Q: What does DFT (PBEsol) give for zinc-blende AlP?
A: The theoretical band gap is 1.45 eV.
Measurements on AlP (F-43m) find a band gap of 2.5 eV (0 K).

Q: What does WC give for SnSiGe2 (Pmm2, no. 25) (external pressure of 3 GPa)?
A: The theoretical band gap is 0.00 eV.

Task: estimate the HISS result for β-SiC (+4.5% equibiaxial strain in (111)).
Answer: theoretical band gap 2.51 eV
Measurements on unstrained SiC (cubic, F-43m) find a band gap of 2.42 eV.

Task: estimate the HLE16 result for Ba2HfS4 (I4/mmm, no. 139) (-0.75% equibiaxial strain in (001)).
Answer: theoretical band gap 1.11 eV